Computed values

We ran r²SCAN on Rb2SnI6O18 (space group No. 148) and found that its formation energy is -0.74 eV per atom.
We ran r²SCAN on K3PtO2 (potassium platinum oxide) (space group No. 58) and found that its formation energy is -1.10 eV per atom.
We ran r2SCAN+rVV10 on Ba2HgThS5 (barium mercury thorium sulfide) (space group No. 36) and found that its formation energy is -1.96 eV per atom.
We ran r2SCAN+rVV10 on Ba2PdPt3Bi4 intermetallic (space group No. 115) and found that its formation energy is -0.69 eV per atom.
We ran r²SCAN on CdPdF4 (cadmium palladium fluoride) (space group No. 140) and found that its formation energy is -1.93 eV per atom.
We ran r2SCAN+rVV10 on Cs3TlHg2Br8 (space group P-3m1) and found that its formation energy is -1.23 eV per atom.
When ScCuP2 (scandium copper phosphide) (space group No. 42) is calculated with r²SCAN, the formation energy is -0.87 eV per atom.
When PtTl2BrCl5 (space group No. 107) is calculated with r2SCAN+rVV10, the formation energy is -0.98 eV per atom.